First-principles data

copper fluoride (CuF2), isolated sheet, -1.2% biaxial strain in its plane / DFT-r2SCAN / magnetic moment per atom: 0.33 Bohr magnetons per atom
niobium oxide (Nb2O5) [Cmmm, #65], +0.8% uniaxial strain along [100] / DFT-PBEsol / calculated E_gap: 1.48 eV; vs measured: unstrained Nb2O5 (phase not stated): band gap 3.4 eV (approximate)
Al6PAs2Sb3 [P3m1, #156] / DFT-PBEsol / lowest optical-branch frequency at the BZ center (negative for an imaginary mode): 35.13 1/cm
Ni2Cu3Al [Pm], +1.2% biaxial strain in the (001) plane / DFT-PBE / longest Ni–X distance (X = first-shell neighbor): 2.658 angstrom / lattice strain Δd/d0 of the (001) planes: -0.843 %
HLuO2 [Pa-3, #205] / DFT-PBEsol / mean atomic volume: 10.0 A^3/atom
barium nickel indium silicide (BaNi4In2Si4) [I-42m, #121] / DFT-PBE / magnetic moment per atom: 0.00 Bohr magnetons per atom
HfAg3 intermetallic [Pm-3m, #221] / DFT (LDA) / elastic constant C44: 40.62 GPa / isotropic Poisson ratio (VRH): 0.423 / longitudinal acoustic velocity (polycrystalline average): 3.733 km s⁻¹ / speed of sound (shear waves, polycrystal): 1.365 km s⁻¹ / Debye temperature derived from elastic moduli: 177.9 K
AsGaSe2Te [R3m, #160], on the lattice of SbGaSe2Te / DFT (LDA) / calculated minimum vertical band gap: 0.402 eV
ordered LiGa0.5Al0.5Ge [Ima2, #46] / PET-OMat-S (machine-learned potential) / incompressibility: 61 GPa
ordered In0.25Ga0.75P0.5As0.5 [Pmm2, #25] / GLLB-SC / orientationally averaged effective hole mass (harmonic average): 0.167 m₀
Ti3S5Se [P3m1, #156] / DFT-PBE / average DOS within approximately ±0.2 eV of the Fermi level: 0.198 states/eV per atom
TaAl2 intermetallic [Fm-3m, #225] / DFT-PBE / average DOS within approximately ±0.2 eV of the Fermi level: 1.065 states/eV per atom / mean Fermi velocity ⟨vF⟩: 3.587 10⁵ m/s
hexagonal MnTe, -3% biaxial strain in the (0001) plane, other dimensions held / DFT-PBEsol / magnetic moment per atom: 0.00 Bohr magnetons per atom
indium gallium aluminum phosphide (InGaAlP3) [Cm, #8], -3% uniaxial strain along [010] / SevenNet-0 (machine-learned potential) / mean atomic volume: 22.2 A^3/atom
vanadium cobalt silicide (VCoSi) [Pnma, #62], -3% biaxial strain in the (100) plane / RPBE / calculated E_gap: 0.00 eV
HfPtS2Se2 [Pm], -3% uniaxial strain along [010], other dimensions held / GW (G0W0@PBE) / calculated minimum vertical band gap: 1.112 eV